Computed values

We ran B2GP-PLYP-D3(BJ)//ωB97X-D3(BJ) on the GaH + Br channel of gas-phase GaHBr dissociation (remark: not checked against measurements) and found that its energy required to break the bond at T = 0 K is 2.40 eV.
When Si on Ga's site in free-standing monolayer GaS is calculated with r2SCAN+rVV10 (remark: a lower bound, as the guest's own compounds aren't counted; not checked against measurements), the ΔE_f, neutral charge state, Ga-rich, Si supplied by diamond-cubic Si is 2.03 eV and the ΔE_f, neutral charge state, S-rich, Si supplied by diamond-cubic Si is 0.56 eV.
We ran rev-vdW-DF2 on an ordered monolayer of the carboxylic acid C3H6O2 (R-COOH → RCOO* + ½ H2, R = ethyl) on clean Mo(110) (areal density 3.58 nm⁻², 1-molecule supercell) (remark: not checked against measurements) and found that its work function of the unfunctionalized surface is 4.84 eV.
When GeCl₄ on Si₀.₅Ge₀.₅(100)-(2×1):H, one H on every dimer atom (molecular adsorption, coverage 0.82 nm⁻²) is calculated with ωB97M-V//r2SCAN+rVV10 (remark: not checked against measurements; one random arrangement of the alloy; at best metastable, as a reacted form is lower in r2SCAN+rVV10), the electronic adsorption energy ΔE_ads, exothermic negative is -0.47 eV.
When a Ru atom (in C7H9Ru; bonded to 5 C, and to 2 N of the surface) of the adsorbed product of the step N-H* + Ru(EtCp)2 → N-Ru(EtCp)* + EtCpH on β-Si3N4(0001) with 6.0 NH2 and 6.0 NH per nm² (coverage 0.67 per nm²) is calculated with HSE06 ΔSCF on r2SCAN+rVV10 geometries (remark: not checked against measurements; the product may have lower forms; less sure for a transition metal in a compound), the core-level Ru 3d5/2 binding-energy shift (relative to Ru bonded to 10 C in gaseous Ru(EtCp)2) is -1.15 eV.
We ran r²SCAN on a Zn atom (bonded to 4 O; 2.91 Å from the defect) at an O vacancy (charge +2; the missing O was bonded to 2 Ga and 1 Zn; nearest metals Zn at 1.8 Å, Ga at 2.2 Å, Ga at 2.3 Å, Zn at 2.9 Å and Zn at 3.4 Å) in amorphous InGaZnO₄ (remark: not checked against measurements; a learned potential made the glass; without the cell's charged background, about 0.2 eV higher per unit of positive charge; with the core hole its sign may differ) and found that its initial-state Zn 1s core-level binding energy shift relative to the Zn average in the defect-free film is -0.30 eV and its Zn 1s binding energy shift in the initial-state approximation, relative to the same atom without the defect is -0.26 eV.
We ran ωB97M-V without VV10//ωB97X-D3(BJ) on gaseous CH2=CMeCOOMe (name: methyl methacrylate) and found that its net dipole moment is 1.76 D and its isotropic static electronic polarizability is 10.6 Å³.
When Cr on Si's site in Si2N2O (Cmc21) (in its lowest form at each charge) is calculated with HSE06 (remark: the supercell may bias an open shell's anisotropy; not checked against measurements), the CTL (0/-1) referenced to the valence band edge, cell volume changed hydrostatically by -1.5% is 3.365 eV, the CTL (0/-1) referenced to the valence band edge, cell volume changed hydrostatically by +1.5% is 3.222 eV, the (0/-1) charge transition level above the VBM at -2% biaxial strain in the (001) plane is 3.466 eV, the (0/-1) charge transition level above the VBM at +2% biaxial strain in the (001) plane is 3.130 eV, the thermodynamic transition level ε(0/-1) relative to the valence band maximum, uniaxial stress along [100] giving -1% strain is 3.331 eV and the thermodynamic transition level ε(0/-1) relative to the valence band maximum, uniaxial stress along [100] giving +1% strain is 3.242 eV.
When a Si atom (in Cl2HSi; bonded to H and 2 Cl, and to O of the surface) of the adsorbed product of the step O-H* + SiHCl3 → O-SiHCl2* + HCl on hydroxylated α-Al₂O₃(0001) (15.3 bridging OH/nm²) (at a coverage of 0.73/nm²) is calculated with r2SCAN ΔSCF on r2SCAN+rVV10 geometries (remark: not checked against measurements; the product may have lower forms), the ΔBE(Si 2p3/2) vs. Si bonded to H and 3 Cl in SiHCl₃(g) is -2.77 eV, the initial-state part of the Si 2p3/2 shift (relative to Si bonded to H and 3 Cl in gaseous SiHCl3) is -1.92 eV and the final-state (screening) part of the Si 2p3/2 shift (relative to Si bonded to H and 3 Cl in gaseous SiHCl3) is -0.85 eV.
We ran transition-state theory on optB88-vdW//r2SCAN+rVV10 on the reaction O-H* + CoCp2 → O-Co(C5H5)* + CpH (CoCp2 = bis(cyclopentadienyl)cobalt) on methylated amorphous SiO2 (a model of SiOCH), with 2.8 Si-CH3 and 1.4 OH per nm² (1.45 nm² cell, gas at 10 Pa) (remark: r2SCAN+rVV10 missed its lab check on sticking probabilities; a spin crossing wasn't calculated; its electronic state is in doubt; one patch of a glass that a learned potential made; the slab may have a lower form) and found that its common logarithm of the net per-site reaction rate in s⁻¹ at 150 °C, competition from other reactions ignored is -7.6, its common logarithm of the net per-site reaction rate in s⁻¹ at 250 °C, competition from other reactions ignored is -5.4, its common logarithm of the net per-site reaction rate in s⁻¹ at 350 °C, competition from other reactions ignored is -3.9 and its common logarithm of the net per-site reaction rate in s⁻¹ at 450 °C, competition from other reactions ignored is -2.9.
When the gas-phase reaction AlMeCl2(SMe2) → AlMeCl2 + Me2S is calculated with a collision-limit estimate on ωB97M-V//PBE0-D3(BJ) (remark: not checked against measurements), the upper-limit estimate of log10(k_∞ / s⁻¹) at T = 200 °C is 6.9, the upper-limit estimate of log10(k_∞ / s⁻¹) at T = 300 °C is 8.8 and the upper-limit estimate of log10(k_∞ / s⁻¹) at T = 400 °C is 10.1.
When substitutional Nb on the Si site (Nb_Si) in 4H-CSi (at the k site of Si, total magnetic moment 0 μ_B for q = +1 and 1 μ_B for q = 0) is calculated with DD-r2SCAN (remark: from an extrapolated curve; such barriers missed their lab check, and real ones can be far lower), the classical electron capture barrier at charge +1 from the configuration coordinate diagram is 0.83 eV.
We ran ωB97X-D3(BJ) on the product complex for the gas-phase ligand-exchange reaction SiHCl₃ + AlI₃ → SiCl₃I + AlHI₂ (2S+1 = 1) and found that its r(Al–H) for the bond made in the reaction is 1.63 Å and its Al-H MBO (bond formed on reaction) is 0.55.
When HfCl4 adsorbed on a full inhibitor layer of butanethiol (bound by BuSH + OH* → C4H9S* + H2O; 4.1 per nm²) on a-MoO₃ with 4.1 OH/nm² (Mo native oxide model) (1.46 nm² supercell, gas pressure 10 Pa) is calculated with transition-state theory on r2SCAN+rVV10 (remark: not checked against measurements; one patch of a glass that a learned potential made; with estimated vibrations), the log10 of the fractional coverage of physisorbed or chemisorbed intact molecules in equilibrium with the gas at 250 °C, not counting reactions is -8.4.
When the reaction Hf(NMe2)4 → Hf(NMe2)3* + NMe2* (Hf(NMe2)4 = tetrakis(dimethylamido)hafnium) on a-Ta₂O₅ slab with 4.7 surface OH per nm² (1.27 nm² of surface per supercell) is calculated with optB88-vdW//r2SCAN+rVV10 (remark: r2SCAN+rVV10 missed its lab check on barriers; crowded by its periodic images; one patch of a glass that a learned potential made; the slab has a lower form), the transition-state energy relative to the adsorbed state is 0.11 eV and the ΔE_TS (vs. separated reactants) is -2.07 eV.
When gaseous SnMe3(SiMe3) (name: trimethyl(trimethylsilyl)tin) is calculated with ωB97M-V//ωB97X-D3(BJ) (remark: not checked against measurements; the ion is at best metastable), the EA_adiab is -0.61 eV and the negative-ion vertical detachment energy is 0.55 eV.